{"formula": "Lu2Si2O7", "sg": "C2/m", "case": "(110) surface, 10.6 Å film", "xc": "PBEsol", "mean distance to the nearest neighbour [Å]": 1.737, "distance between the film's outermost nuclei [Å]": 9.577, "shortest distance between two atoms [Å]": 1.628}
{"formula": "MoW3Se6Te2", "case": "2D slab", "xc": "r²SCAN", "mean distance to the nearest neighbour [Å]": 2.564, "height between the outermost atoms [Å]": 3.534, "lattice constant a [Å]": 6.752, "lattice constant b [Å]": 11.68, "mean distance from W to its 6 nearest neighbours [Å]": 2.580, "mean distance from Mo to its 6 nearest neighbours [Å]": 2.597}
{"formula": "rutile GeO2", "sg": "P42/mnm", "case": "(101) surface, 9.7 Å film", "xc": "r²SCAN", "mean distance to the nearest neighbour [Å]": 1.804, "distance between the film's outermost nuclei [Å]": 9.009, "shortest distance between two atoms [Å]": 1.746}
{"formula": "FeB(001)", "sg": "Cmcm", "case": "4.4 Å thick film", "xc": "PBEsol", "mean distance to the nearest neighbour [Å]": 1.928, "distance between the film's outermost nuclei [Å]": 2.893, "shortest distance between two atoms [Å]": 1.799}
{"formula": "InGa2Al2As5(11-20)", "sg": "R3m", "case": "6.2 Å thick film", "xc": "PBE", "mean distance to the nearest neighbour [Å]": 2.491, "distance between the film's outermost nuclei [Å]": 4.931, "shortest distance between two atoms [Å]": 2.448}
{"formula": "Cu2InAlO4(010)", "sg": "C2/m", "case": "4.6 Å thick film", "xc": "PBEsol", "mean distance to the nearest neighbour [Å]": 1.843, "distance between the film's outermost nuclei [Å]": 3.252, "shortest distance between two atoms [Å]": 1.759}
{"formula": "low cristobalite (SiO2)", "case": "(001)-oriented surface, 5.3 Å thick film", "xc": "PBE", "mean distance to the nearest neighbour [Å]": 1.577, "distance between the film's outermost nuclei [Å]": 4.359, "shortest distance between two atoms [Å]": 1.529}
{"formula": "FeB-type HfSi", "sg": "Pnma", "case": "(010) surface, 7.5 Å film", "xc": "PBEsol", "mean distance to the nearest neighbour [Å]": 2.523, "distance between the film's outermost nuclei [Å]": 5.779, "shortest distance between two atoms [Å]": 2.393}
{"formula": "VSe2", "sg": "P-3m1", "case": "2D slab, 2 layers thick", "xc": "PBE+D3(BJ)", "mean distance to the nearest neighbour [Å]": 2.474, "height between the outermost atoms [Å]": 9.172, "mean spacing of the layers [Å]": 5.996}
{"formula": "rock-salt TiN", "sg": "Fm-3m", "case": "(110) surface, 5.9 Å film", "xc": "PBEsol", "mean distance to the nearest neighbour [Å]": 1.997, "distance between the film's outermost nuclei [Å]": 4.399, "shortest distance between two atoms [Å]": 1.959}
{"formula": "Bi2Sb4Se9", "case": "2D slab", "xc": "r²SCAN", "mean distance to the nearest neighbour [Å]": 2.838, "height between the outermost atoms [Å]": 6.934, "lattice constant a [Å]": 4.075, "lattice constant b [Å]": 21.21, "mean distance from Se to its 3 nearest neighbours [Å]": 2.880}
{"formula": "SbP", "sg": "Aem2", "case": "2D slab, 1-layer slab", "xc": "PBE+D3(BJ)", "mean distance to the nearest neighbour [Å]": 2.458, "height between the outermost atoms [Å]": 2.453, "lattice constant a [Å]": 3.702, "lattice constant b [Å]": 5.074}
{"formula": "W2Mo(001)", "sg": "I4/mmm", "case": "14.2 Å thick film", "xc": "PBEsol", "mean distance to the nearest neighbour [Å]": 2.675, "distance between the film's outermost nuclei [Å]": 12.25, "shortest distance between two atoms [Å]": 2.617}
{"formula": "NaAuSe(11-20)", "sg": "P63/mmc", "case": "6.6 Å thick film", "xc": "PBEsol", "mean distance to the nearest neighbour [Å]": 2.607, "distance between the film's outermost nuclei [Å]": 4.897, "shortest distance between two atoms [Å]": 2.446}
{"formula": "CaGa", "sg": "Cmcm", "case": "(100) surface, 5.9 Å film", "xc": "PBEsol", "mean distance to the nearest neighbour [Å]": 2.827, "distance between the film's outermost nuclei [Å]": 3.934, "shortest distance between two atoms [Å]": 2.571}
{"formula": "Al4P2AsSb", "sg": "R3m", "case": "(11-20) surface, 8.1 Å film", "xc": "r²SCAN", "mean distance to the nearest neighbour [Å]": 2.389, "distance between the film's outermost nuclei [Å]": 7.284, "shortest distance between two atoms [Å]": 2.318}
{"formula": "ordered Ga0.5Al0.5(010)", "sg": "Cm", "case": "8.9 Å thick film", "xc": "PBEsol", "mean distance to the nearest neighbour [Å]": 2.763, "distance between the film's outermost nuclei [Å]": 7.290, "shortest distance between two atoms [Å]": 2.727}
{"formula": "rhombohedral WS2", "case": "2D slab, 1-layer slab", "xc": "rev-vdW-DF2", "mean distance to the nearest neighbour [Å]": 2.416, "height between the outermost atoms [Å]": 3.155, "lattice constant a [Å]": 3.170}
{"formula": "MnSb(11-20)", "sg": "P63/mmc", "case": "4.0 Å thick film", "xc": "PBEsol", "mean distance to the nearest neighbour [Å]": 2.600, "distance between the film's outermost nuclei [Å]": 2.770, "shortest distance between two atoms [Å]": 2.600}
{"formula": "Al2Cu", "case": "(110) film, about 12 Å thick, with In for the outermost Al", "xc": "PBEsol", "mean distance to the nearest neighbour [Å]": 2.483, "height between the outermost atoms [Å]": 10.77, "distance from a replaced site to the nearest atom of the rest of the film [Å]": 2.545}
{"formula": "NiAl(001)", "sg": "P213", "case": "6.9 Å thick film", "xc": "PBE", "mean distance to the nearest neighbour [Å]": 2.400, "distance between the film's outermost nuclei [Å]": 5.353, "shortest distance between two atoms [Å]": 2.372}
{"formula": "ordered Hf0.5Ti0.5O2(010)", "sg": "P21/m", "case": "7.3 Å thick film", "xc": "PBE", "mean distance to the nearest neighbour [Å]": 1.880, "distance between the film's outermost nuclei [Å]": 6.401, "shortest distance between two atoms [Å]": 1.794}
{"formula": "NiTi martensite(010)", "case": "9.9 Å thick film", "xc": "PBEsol", "mean distance to the nearest neighbour [Å]": 2.434, "distance between the film's outermost nuclei [Å]": 7.821, "shortest distance between two atoms [Å]": 2.405}
{"formula": "InGa4AlN6(010)", "sg": "Cm", "case": "14.7 Å thick film", "xc": "r²SCAN", "mean distance to the nearest neighbour [Å]": 1.913, "distance between the film's outermost nuclei [Å]": 13.36, "shortest distance between two atoms [Å]": 1.828}
{"formula": "ordered In0.5Ga0.5S", "sg": "R3m", "case": "2D slab, 3 layers thick", "xc": "PBE+D3(BJ)", "mean distance to the nearest neighbour [Å]": 2.446, "height between the outermost atoms [Å]": 20.74, "mean spacing of the layers [Å]": 7.898}
{"formula": "AlN", "case": "2D slab", "xc": "PBEsol", "mean distance to the nearest neighbour [Å]": 1.803, "height between the outermost atoms [Å]": 0.000, "mean distance from Al to its 3 nearest neighbours [Å]": 1.803}
{"formula": "TiAgAl2(110)", "sg": "P4/mmm", "case": "6.1 Å thick film", "xc": "PBEsol", "mean distance to the nearest neighbour [Å]": 2.757, "distance between the film's outermost nuclei [Å]": 4.145, "shortest distance between two atoms [Å]": 2.743}
{"formula": "ZrTe2", "sg": "P-3m1", "case": "2D slab, 2 layers thick", "xc": "PBE+D3(BJ)", "mean distance to the nearest neighbour [Å]": 2.892, "height between the outermost atoms [Å]": 10.26, "mean spacing of the layers [Å]": 6.596}
{"formula": "HfMoAs4(010)", "sg": "Cm", "case": "5.0 Å thick film", "xc": "PBEsol", "mean distance to the nearest neighbour [Å]": 2.536, "distance between the film's outermost nuclei [Å]": 3.654, "shortest distance between two atoms [Å]": 2.455}
{"formula": "TiSi", "sg": "Cmmm", "case": "(100) surface, 9.1 Å film", "xc": "PBEsol", "mean distance to the nearest neighbour [Å]": 2.622, "distance between the film's outermost nuclei [Å]": 7.329, "shortest distance between two atoms [Å]": 2.593}
{"formula": "Sb2SSeTe", "sg": "R3m", "case": "2D slab, 2 layers thick", "xc": "r2SCAN+D3(BJ)", "mean distance to the nearest neighbour [Å]": 2.854, "height between the outermost atoms [Å]": 16.60, "mean spacing of the layers [Å]": 9.772}
{"formula": "Mg2CdO3", "sg": "Immm", "case": "(010) surface, 6.7 Å film", "xc": "PBE", "mean distance to the nearest neighbour [Å]": 2.166, "distance between the film's outermost nuclei [Å]": 4.727, "shortest distance between two atoms [Å]": 2.116}